When wolframite-type manganese molybdate (element: Mn) is calculated with PBEsol+U+V, the mean Hubbard parameter U from linear-response calculations is 7.50 eV, the mean extended Hubbard parameter V for metal–ligand pairs (linear response) is 1.17 eV and the d character of the VBM (PBEsol+U+V) is 23 %.

When LiCa6Co(SeO3)8 in I-4 (element: Co) is calculated with PBEsol+U+V, the mean Hubbard parameter U from linear-response calculations is 7.19 eV, the mean extended Hubbard parameter V for metal–ligand pairs (linear response) is 1.51 eV and the d character of the VBM (PBEsol+U+V) is 0.00 %.

We ran PBEsol+U+V on La4V3SiO16 in C2 (element: V) and found that its mean Hubbard parameter U from linear-response calculations is 6.77 eV and its mean extended Hubbard parameter V for metal–ligand pairs (linear response) is 1.51 eV.

We ran PBEsol+U+V on YNiWO6 in Pna21 (element: Ni) and found that its mean Hubbard parameter U from linear-response calculations is 10.11 eV, its mean extended Hubbard parameter V for metal–ligand pairs (linear response) is 1.48 eV and its d character of the VBM (PBEsol+U+V) is 6 %.

We ran PBEsol+U+V on Li2SnV2O6 in Pnma (element: V) and found that its mean Hubbard parameter U from linear-response calculations is 5.99 eV, its mean extended Hubbard parameter V for metal–ligand pairs (linear response) is 1.05 eV and its d character of the VBM (PBEsol+U+V) is 46 %.

When iron microcline (KFeSi3O8) (element: Fe) is calculated with PBEsol+U+V, the mean Hubbard parameter U from linear-response calculations is 6.43 eV, the mean extended Hubbard parameter V for metal–ligand pairs (linear response) is 1.72 eV and the d character of the VBM (PBEsol+U+V) is 6 %.